Computed values

silicon (100) surface in the 2×1 reconstruction with one hydrogen atom bonded to each dimer atom, S atom (in F2S; bonded to 2 F, and to 2 Si of the surface) of reacted SF4 (split into F2S (on Si) and 2 × F (on Si)), 0.85 nm⁻² coverage
functional: r2SCAN ΔSCF on r2SCAN+rVV10 geometries
remark: its lab check passed, but had no case like this; other products may be lower; less sure, as electrons probably drifted into a level that the hole pulls down
EB(S 2p3/2) (adsorbate-free surface E_vac = 0, calibrated to one experimental line): 169.04 eV